Calculated properties

We ran r2SCAN meta-GGA on an O atom (neighbours Zn at 1.94 Å (which has 4 O), Zn at 2.04 Å (4 O), In at 2.16 Å (5 O), In at 2.17 Å (6 O); 3.98 Å from the defect) at an O vacancy (charge 0; the missing O was bonded to 1 In, 1 Ga and 1 Zn; nearest metals Zn at 1.6 Å, Ga at 1.9 Å, In at 1.9 Å, Ga at 2.6 Å and Ga at 3.0 Å) in a-InGaZnO4 (remark: not checked against measurements; a learned potential made the glass; with the core hole its sign may differ) and found that its initial-state O 1s core-level binding energy shift relative to the O average in the defect-free film is -0.64 eV and its O 1s binding energy shift in the initial-state approximation, relative to the same atom without the defect is -0.26 eV.